Crystal; Symmetry; System; Method; Remark; Lowest ω_opt(Γ) (< 0 if imaginary) [cm^-1]
BaCaFeO₅Sr; No. 44; at 4 GPa; DFT-r2SCAN; doubtful; 91.13